DFT results

With rev-vdW-DF2, we obtain for the band of the O-H stretch of hydrogen-bonded OH bonded to Si (the higher in wavenumber of 2 such; one mode per cell) at the reacting site before the step O-Ru(C5H5)(CO)2* + H2O → O-Ru(OH)(CO)2* + CpH (earlier: RuCpEt(CO)2 binds at O-H and loses Et as C2H6) on hydroxylated α-cristobalite SiO₂(101) (single silanols, 4.9 OH/nm²) (slab model with a cell area of 1.6 nm²) (remark: not checked against measurements) an infrared band strength per cell for out-of-plane polarisation of 5.3 km/mol.